spinel MgY$_{2}$S$_{4}$, vacant Y site (VY)
functional: r²SCAN with HSE06 band edges
remark: further charges may be stable
unpaired electrons (charge +3): 0.00
unpaired electrons (charge +1): 0.00

MoIn$_{6}$O$_{12}$ [R$\bar{3}$, rhombohedral], native O interstitial ($\mathrm{O_{i}}$)
functional: r²SCAN with HSE06 band edges
unpaired electrons (charge +4): 2
unpaired electrons (charge +2): 0.00